Pt3SSe2Te3 (P3m1) (+1% uniaxial strain along [1-100]) was studied in HSE06+D3(BJ), where its density of electronic states g(E) within roughly 0.2 eV on either side of the Fermi level equals 0.241 states/eV per atom, its E_strained − E_unstrained equals 0.986 meV/atom and its applied uniaxial stress (σ > 0 for tension) equals 1.511 GPa.

Within M06-SX, CsCl-type InPd ((111) biaxial strain, ε = +2%) is found to have a density of electronic states g(E) within roughly 0.2 eV on either side of the Fermi level of 0.236 states/eV per atom, a mean carrier speed at the Fermi energy of 15.20 10⁵ m/s, an E_strained − E_unstrained of 6.885 meV/atom and a mean biaxial stress (tension positive) of 3.799 GPa.

S2Sb3 (R-3m) was studied in HSE06 hybrid DFT, where its density of electronic states g(E) within roughly 0.2 eV on either side of the Fermi level equals 0.482 states/eV per atom.

Al2GaGeSr (Imm2) was studied in r2SCAN-L, where its density of electronic states g(E) within roughly 0.2 eV on either side of the Fermi level equals 0.309 states/eV per atom.

CuNiIn3 (P3m1) (on the lattice of PdNiIn3) was studied in TM, where its density of electronic states g(E) within roughly 0.2 eV on either side of the Fermi level equals 0.252 states/eV per atom.

Within r2SCAN+D3(BJ)-ATM+SOC, AuZn2Zr3 (P4mm) is found to have a density of electronic states g(E) within roughly 0.2 eV on either side of the Fermi level of 0.416 states/eV per atom.

Within OFR2, Ti4W (C2/m) is found to have a density of electronic states g(E) within roughly 0.2 eV on either side of the Fermi level of 1.412 states/eV per atom.

Within LDA+SOC, AuBr3ClRb2 (Amm2) is found to have a density of electronic states g(E) within roughly 0.2 eV on either side of the Fermi level of 0.461 states/eV per atom.

Within r2SCAN meta-GGA, zinc-blende cobalt mononitride is found to have a density of electronic states g(E) within roughly 0.2 eV on either side of the Fermi level of 0.720 states/eV per atom and a mean carrier speed at the Fermi energy of 4.978 10⁵ m/s.

Within WC, Hf3Pd2Ti (P4mm) (remark: doubtful: the result may owe much to the strain of another method's geometry) is found to have a density of electronic states g(E) within roughly 0.2 eV on either side of the Fermi level of 0.693 states/eV per atom.

Within DFT (PBEsol), GaNi6Ta (P4/mmm) is found to have a density of electronic states g(E) within roughly 0.2 eV on either side of the Fermi level of 0.218 states/eV per atom.

In8PbSn (C2/m) ((010) biaxial strain, ε = -0.8%) was studied in vdW-DF, where its density of electronic states g(E) within roughly 0.2 eV on either side of the Fermi level equals 0.432 states/eV per atom.

Within HSE03, half-Heusler BiCuMg (P = 3 GPa) is found to have a density of electronic states g(E) within roughly 0.2 eV on either side of the Fermi level of 0.147 states/eV per atom.

Within vdW-DF3-opt2, Au4Ge2Zn (P4/mmm) is found to have a density of electronic states g(E) within roughly 0.2 eV on either side of the Fermi level of 0.216 states/eV per atom.

Within rSCAN, ScAgGa (P-6m2) (+1.5% uniaxial strain along [1-100]) is found to have a density of electronic states g(E) within roughly 0.2 eV on either side of the Fermi level of 0.691 states/eV per atom, a mean carrier speed at the Fermi energy of 4.364 10⁵ m/s, an E_strained − E_unstrained of 2.085 meV/atom and an applied uniaxial stress (σ > 0 for tension) of 2.410 GPa.

NiPd7 (Fm-3m) was studied in vdW-DF-C09 (remark: doubtful: the run may have ended in a false, metastable or unconverged electronic or spin state), where its density of electronic states g(E) within roughly 0.2 eV on either side of the Fermi level equals 2.330 states/eV per atom and its max. atomic spin moment m_s equals 0.000 μ_B.

Ag3S4Ti (P-43m) was studied in mBEEF, where its density of electronic states g(E) within roughly 0.2 eV on either side of the Fermi level equals 0.594 states/eV per atom.

Ba2BiCd6Sb (Amm2) was studied in rMS-RPBEl, where its density of electronic states g(E) within roughly 0.2 eV on either side of the Fermi level equals 0.224 states/eV per atom.

PdNi2Ge4 (R-3m) was studied in DFT-LDA, where its density of electronic states g(E) within roughly 0.2 eV on either side of the Fermi level equals 0.332 states/eV per atom.

Within r2SCAN+rVV10, Br6Li2Mo (R-3) is found to have a density of electronic states g(E) within roughly 0.2 eV on either side of the Fermi level of 0.444 states/eV per atom, a spin polarization near E_F of 100 % and a max. atomic spin moment m_s of 1.719 μ_B.

L12 MnPt3 (Pm-3m) was studied in r2SCAN+rVV10, where its density of electronic states g(E) within roughly 0.2 eV on either side of the Fermi level equals 0.688 states/eV per atom, its mean carrier speed at the Fermi energy equals 4.858 10⁵ m/s, its spin polarization near E_F equals 22.77 % and its max. atomic spin moment m_s equals 4.114 μ_B. Experimentally, it has an ordered moment of 3.64 μB (Cu3Au type, for Mn).

Within DFT (PBEsol), CoGa2 (P4/mmm) is found to have a density of electronic states g(E) within roughly 0.2 eV on either side of the Fermi level of 0.539 states/eV per atom, a mean carrier speed at the Fermi energy of 5.364 10⁵ m/s, a Voigt–Reuss–Hill shear modulus of 71.65 GPa, an E_Hill of 182.8 GPa, a C11 of 261.2 GPa and a C12 of 31.54 GPa.

Within LAK, B4Mo3 (Immm) (at the lattice parameters of Ta3B4) is found to have a density of electronic states g(E) within roughly 0.2 eV on either side of the Fermi level of 0.464 states/eV per atom.

Within r2SCAN+SOC, Au5In (P-6m2) is found to have a density of electronic states g(E) within roughly 0.2 eV on either side of the Fermi level of 0.291 states/eV per atom.